DFT results

formula	symmetry	functional	result
Ag2CuO	C2/m	DFT (PBEsol)	longitudinal wave speed cL in a polycrystal 4.337 km s⁻¹; aggregate shear-wave velocity VS 1.926 km s⁻¹; Debye temperature derived from elastic moduli 272.9 K
SnCd3SSe3	Fmm2	HSE06 hybrid DFT	calculated bandgap energy 0.00 eV